Computed values

Calculations on Fe4Be23B4 (space group R-3m) with DFT-r2SCAN yield a formation energy per atom of -0.08 eV atom⁻¹. Calculations on monoclinic SrCuAsF7 (space group No. 14) with DFT-r2SCAN yield a formation energy per atom of -2.71 eV atom⁻¹. With r2SCAN+U, we obtain for hexagonal CoFe2Sc2O7 (space group No. 186) a formation energy per atom of -2.53 eV atom⁻¹. Calculations on triclinic Cs40Na10CrAg9Bi20 (space group No. 2) with DFT-r2SCAN yield a formation energy per atom of -0.46 eV atom⁻¹. Calculations on orthorhombic LiAl3Si2N6 (space group No. 26) with DFT-HSE06 yield a formation energy per atom of -1.33 eV atom⁻¹. With r2SCANh, we obtain for orthorhombic KBi2CuS4 (space group No. 36) a formation energy per atom of -0.65 eV atom⁻¹. With DFT-r2SCAN, we obtain for alpha-Si3N4 a formation energy per atom of -1.28 eV atom⁻¹. In experiments on it, the formation enthalpy is -850.9 kJ/mol (α). With r2SCAN+rVV10, we obtain for VCu2Bi (space group Pmm2) a formation energy per atom of 0.02 eV atom⁻¹. Calculations on FeCo3Rh4Si4 (space group Pm) with DFT-r2SCAN yield a formation energy per atom of -0.53 eV atom⁻¹. Calculations on orthorhombic Ba2Mn2P3H (space group No. 63) with DFT-r2SCAN yield a formation energy per atom of -0.89 eV atom⁻¹. With DFT-HSE06, we obtain for BaV2F12 (space group Fd-3) a formation energy per atom of -3.07 eV atom⁻¹. With DFT-r2SCAN, we obtain for monoclinic AlRuVO5 (space group No. 14) a formation energy per atom of -2.35 eV atom⁻¹.